First-principles data

compound	space group	system	theory	remark	result
hexagonal La2O3	P-3m1	vanadium (V, which isn't a vacancy) on La's site, net spin 3 μB at charge -1 and 4 μB at charge -2, in a metastable form at charge -1	HISS	it has rearranged away from the named sites; the host also self-traps holes; such values missed their lab check	vertical emission energy for recombination of a valence band hole with the defect in charge state -2 4.14 eV
gaseous W(PH3)	-	name: (phosphine)tungsten	G0W0@ωB97X-D3(BJ)//ωB97X-D3(BJ)	not checked against measurements; a ground state's spin is unsure	ionization energy of occupied level 7, counted from the highest, degenerate levels grouped 14.9 eV; ionization energy of occupied level 8, counted from the highest, degenerate levels grouped 22.1 eV
α-cristobalite SiO2(101) with 4.9 single silanols per nm²	-	band of the torsion of OH bonded to Ge (mixed with the Ge-O stretch of OH bonded to Ge; the higher in wavenumber of 2 such; one mode per cell) at the reacting site after the step Ge-O-H* + Hf(NMe2)4 → Ge-O-Hf(NMe2)3* + HNMe2 (earlier: GeCl4 binds at O-H and loses Cl as HCl, then H2O replaces the grafted group's Cl with OH, releasing HCl (three times)), 1.6 nm² cell	rev-vdW-DF2	not checked against measurements; the product may have lower forms	out-of-plane IR intensity per cell 0.3 km/mol
Hf0.5Zr0.5O2:(Ba,Ta) in the polar Pca2₁ phase, on 3.12% and 6.25% of cation sites respectively	-	zero external stress, one special quasi-random Zr15Hf14Ta2BaO64 cell, domain-wall-free switching with interchange of the spacer and polar layers	r2SCAN+rVV10	-	volume per cation at the transition state 34.14 Å3; theoretical band gap (at the transition state) 4.3 eV
non-crystalline SnO2	-	one He atom	r2SCAN+rVV10	not checked against measurements; a learned potential made the glass	E_sol (most stable site, vs. free gas, < 0 if bound, median of 5 cells) 0.27 eV; median solution energy over 5 cells with zero-point correction (most favourable site in each, relative to the free gas, negative if bound) 0.33 eV
the third transition state in the aqueous cleavage of the Si-Si bond of Si(OH)3-Si(GeH3)3 (a cluster model of SiGe) by F⁻	-	3 further explicit waters, etchant at 1 mol/L, associative path; at this point: H transfer	B3LYP-D4/C-PCM	-	Si(central)–Si(leaving) bond length 3.967 Å; imaginary frequency magnitude 1349 cm^-1
alpha-alumina	-	Fe_Al center, defect conc. 1E20/cm3, q = +1, 2 unpaired e⁻, directional avg., excl. free-carrier scattering	HSE06 (partly with r2SCAN force constants) + T-matrix and Boltzmann transport	the same calculation in r2SCAN missed its lab check on dopants that give free carriers; leaves out scattering by the defect's spin or reorientation; the change in the bonds probably reaches beyond the atoms calculated	lattice thermal conductivity at 300 K with defect scattering from the mass difference only 34.6 W/m·K
bare NiSi(010), in the setting Pnma, whose b is the shortest axis	-	C atom (bonded to 2 H, N and C; one of 4 alike) of intact adsorbed Zr(NEtMe)4, coverage 0.44 per nm²	r2SCAN ΔSCF on r2SCAN+rVV10 geometries	not checked against measurements; the thin slab distorts; the surface is metastable, as it has a lower form; partly dissociated, with a bond stretched by over 18%; a charge-transfer final state, so the main line may lie higher	core-level C 1s binding-energy shift (relative to C bonded to 2 H, N and C in gaseous Zr(NEtMe)4, after adding the adsorbate-free surface's work function) 0.02 eV; final-state (screening) part of the C 1s shift (relative to C bonded to 2 H, N and C in gaseous Zr(NEtMe)4, after adding the adsorbate-free surface's work function) -1.45 eV
the aqueous cleavage of the Si-O bond of SiF3-OSn(OH)3 (a cluster model of a silicate of Sn) by HF2⁻	-	3 further explicit waters, etchant at 1 mol/L, an alternative to the lowest path found, associative path	PBE0-D3(BJ)/SMD//B3LYP-D4	this method missed its lab check; the metal has fewer neighbors than in many solids, so may react far more easily than its film; the metal may hold too few waters; forms with a further bridge, which can be much lower, were left out	Δ‡G at 25 °C (greatest increase from the reactants or any preceding local minimum) 41.3 kJ/mol
a free-standing (111) film of 6 cation layers cut from monoclinic (P21/c) HfO2	-	bare, doped with 2 Gd for Hf and 1 O vacancy per 49 Å² cell, dopants in the outermost cation layer	r2SCAN+rVV10	this method missed its lab check	energy change on dopant segregation from the film center (negative if energetically preferred) -1.192 eV per Gd
amorphous In2O3 (a-In2O3)	-	O atom (bonded to 4 In; 3.14 Å from the defect) at interstitial H (charge +1; as a hydroxyl; nearest metals In at 2.6 Å, In at 2.7 Å, In at 2.8 Å, In at 2.9 Å and In at 2.9 Å)	HSE06 on r2SCAN geometries	such values missed their lab check; a learned potential made the glass	C_Q(¹⁷O) 1.29 MHz
rutile germanium dioxide	-	Ru_Ge center, charge 0, spin 1, about D2h symmetry, nucleus: O with 3 Ge at 1.87 to 1.92 Å, 3.46 Å from the atom with the most spin, mean of 4 alike	r2SCAN on HSE06 geometries	-	¹⁷O quadrupole coupling constant 7.82 MHz; atomic spin population (Voronoi partitioning) 0.002 electrons
gaseous TeCl(NEt2)	-	name: chloro(diethylamido)tellurium	G0W0@ωB97X-D3(BJ)//ωB97X-D3(BJ)	not checked against measurements	ionization energy of occupied level 20, counted from the highest, degenerate levels grouped 28.1 eV
the reaction AlH3(N(CH3)3)* → AlH3* + N(CH3)3* on Al-terminated RuAl(100) precovered with 13.0 F per nm²	-	1.07 nm² cell	optB88-vdW//rev-vdW-DF2	the same calculation in rev-vdW-DF2 missed its lab check on clean surfaces' barriers; the surface itself rearranges; the layer rearranges into a higher form than its reference, and a lower one may exist; only an estimate, as no saddle converged	Ea,app (from the gas-phase reactant) -0.65 eV; transition-state destabilization relative to the clean surface, both energies referenced to the gas (positive = less stable) 0.68 eV
adsorbed Al adatom on a free-standing single puckered layer of SnSe	-	-	r2SCAN+rVV10 + spin-orbit coupling	one charge is never the lowest in HSE06 (negative U); such values missed their lab check	(+/0) thermodynamic transition level above the valence band edge 1.01 eV; (+/0) thermodynamic transition level below the conduction band edge 0.29 eV; ε(+1/0) vs. vacuum -3.63 eV; (0/-) thermodynamic transition level above the valence band edge 1.14 eV; (0/-) thermodynamic transition level below the conduction band edge 0.16 eV; ε(0/-1) vs. vacuum -3.51 eV
the reaction CH3OH* → CH3O* + H* on Ru(10-15) precovered with 1.8 (Cp) per nm²	-	1.69 nm² cell	harmonic transition-state theory on optB88-vdW//rev-vdW-DF2	the same calculation in rev-vdW-DF2 missed its lab check on clean surfaces' barriers	log10 of the forward rate coefficient in s⁻¹ at 200 °C 8.3; log10 of the forward rate coefficient in s⁻¹ at 300 °C 9.1; log10 of the forward rate coefficient in s⁻¹ at 400 °C 9.7; base-10 logarithm of the per-site reverse rate constant in s⁻¹ at 300 °C and unit coverages 0.8
elementary step Mo(CH2CHCH2)(CO)2* + * → Mo(CO)2* + CH2CHCH2* on Mo(111)	-	-	rev-vdW-DF2	the barrier may be far too high, as the path may not begin at the reactant's lowest pose	r(Mo···C) of the scissile bond in the transition structure 3.36 Å; modulus of the imaginary harmonic frequency of the transition structure on a rigid slab 43 cm^-1; net adsorbate charge at the transition state from Bader analysis -2.43 e; ZPE difference between transition state and initial state -0.06 eV
CdSe	P63mc	wurtzite structure, in tension along [2-1-10], other stresses relaxed	PBEsol	-	true stress at 1% elongation 0.42 GPa; true stress at 2.5% elongation 1.05 GPa; true stress at 5% elongation 1.99 GPa; true stress at 7.5% elongation 2.82 GPa; true stress at 10% elongation 3.56 GPa; true stress at 12.5% elongation 4.18 GPa
germanium (Ge)	-	Cu_Ge center, at the measured lattice, charge -2, spin 1/2, about Cs symmetry, nucleus: Ge with 1 Cu at 2.35 Å and 3 Ge at 2.44 to 2.46 Å, with the most spin	PBEsol on HSE06 geometries	probably depends on the cell's size; sensitive to the k-mesh	atomic spin population (Voronoi partitioning) 0.116 electrons
SiO2 on (110) silicon	-	Si atom (bonded to 2 O at 1.61 to 1.62 Å, 1 N at 1.70 Å and 1 Si at 2.33 Å; bonded to the added N; 1.3 Å into the amorphous SiO2 from the interface) at a Si dangling bond (backed by two O and one Si) with added NH2 (charge 0; 1.7 Å into the amorphous SiO2 from the interface) in a stack	PBEsol ΔSCF on HSE06 geometries	atoms' shifts narrowly missed their lab check; one small model of the interface; the frozen core made Si's shifts 12% too large in test molecules; includes this model's interface dipole	silicon 2p core-electron binding energy relative to its average inside the Si with the defect absent 1.85 eV; initial-state part of ΔEB(Si 2p) w.r.t. the mean EB of interior sites in the Si with the defect absent 0.59 eV; total minus initial-state Si 2p binding energy shift, both relative to the interior average of the defect-free Si 1.26 eV
surface step Al(CH3)2Cl(ads) → Al(CH3)Cl(ads) + CH3(ads) on Al/Ni-terminated NiAl(110) with a preadsorbed Cp coverage of 3.7 nm⁻²	-	1.64 nm² of surface per periodic cell	optB88-vdW//rev-vdW-DF2	the same calculation in rev-vdW-DF2 missed its lab check on clean surfaces' barriers	intrinsic activation energy of the surface step, from the adsorbed reactant 0.94 eV; Ea,app (from the gas-phase reactant) 0.08 eV
hexagonal tantalum disilicide (TaSi2)	P6_222	free-standing 0.37 nm thick (10-10) film, atomic layers: 5, termination: Si on both faces, as-cut spacing to next Si layer: 0.66 Å, temperature: 300 K, transport direction: [0001]	RPBE on rescaled r2SCAN geometries	not checked against measurements	ballistic conductance per unit width 2.21 G₀/nm; Sharvin conductance per unit area 0.460 ×10¹⁵ S/m²; bulk-normalized ballistic conductance per area 1.38; conductivity relative to bulk at the same constant relaxation time 1.38
the reaction Rh(acac)(CO)2* → Rh(acac)(CO)* + CO* on Rh(111) precovered with 3.8 CO per nm²	-	1.57 nm² cell, acac: acetylacetonate	harmonic transition-state theory on optB88-vdW//rev-vdW-DF2	the same calculation in rev-vdW-DF2 missed its lab check on clean surfaces' barriers; may be too fast, as any rise to the separated fragments isn't counted	log10 of the forward rate coefficient in s⁻¹ at 200 °C 9.7; log10 of the forward rate coefficient in s⁻¹ at 300 °C 10.2; log10 of the forward rate coefficient in s⁻¹ at 400 °C 10.6; log10 of the reactive sticking probability at 300 °C, assuming no blocking by the layer 0.0
amorphous gallium-zinc oxide (2:1 Ga:Zn)	-	Zn atom (bonded to 4 O; 3.26 Å from the defect) at an O vacancy holding two H (charge 0; as two H on metals; the missing O was bonded to 3 Ga; nearest metals Ga at 1.8 Å, Ga at 2.1 Å, Ga at 2.2 Å, Zn at 3.4 Å and Ga at 3.5 Å)	r2SCAN	such values missed their lab check; a learned potential made the glass	⁶⁷Zn quadrupole coupling C_Q (eQV_zz/h) 13.6 MHz; asymmetry parameter η of the electric field gradient tensor 0.20